Calculated properties

Compound & Space group & Case & Method & Remark & Result \\
\hline
InZnAsTe & R3m & - & PBEsol & - & lowest q = 0 optical phonon frequency ν_opt (minus sign if imaginary) 39.73 1/cm \\
BaZnGaSi2 & I-4m2 & - & PBEsol & - & lowest q = 0 optical phonon frequency ν_opt (minus sign if imaginary) 106.6 1/cm; ab-plane electron-phonon resistivity at 300 K 12.37 μΩ cm; phonon-limited electrical resistivity ρ_c at 300 K 51.90 μΩ cm; e-ph coupling constant 0.280; electronic MFP λ_e (T = 300 K) 13.86 nm \\
LaNaTe2 & R-3m & - & r2SCAN & - & lowest q = 0 optical phonon frequency ν_opt (minus sign if imaginary) 87.28 1/cm; orientationally averaged electronic relative permittivity ε_r,∞ 6.290; directionally averaged long-wavelength refractive index 2.508; Δn (n_e − n_o) -0.289 \\
InAuTe4 & C2/m & +1.5% (001) biaxial strain & r2SCAN & - & lowest q = 0 optical phonon frequency ν_opt (minus sign if imaginary) -32.10 1/cm \\
Zn3Cd2S3Te2 & R3m & - & PBEsol & - & lowest q = 0 optical phonon frequency ν_opt (minus sign if imaginary) 24.34 1/cm; average lattice thermal conductivity at 300 K 2.776 W/m·K; lattice thermal conductivity κ_⊥ (normal to c) at 300 K 3.362 W/m·K; average κ_L at 300 K (isotopically pure) 2.825 W/m·K \\
Au5Ta & C2/m & -1.5% (001) biaxial strain & CHGNet 0.3.0 (machine-learned potential) & doubtful: it relaxed to a cell whose proportions differ from the given one's by over 8% & lowest q = 0 optical phonon frequency ν_opt (minus sign if imaginary) 26.82 1/cm \\
tungsten diarsenide (WAs2) & C2/m & +2% [010] uniaxial strain & HSE06 & - & lowest q = 0 optical phonon frequency ν_opt (minus sign if imaginary) 123.3 1/cm \\
Heusler GaMnCo2 & - & -2% (111) biaxial strain & PBEsol & - & lowest q = 0 optical phonon frequency ν_opt (minus sign if imaginary) 232.9 1/cm \\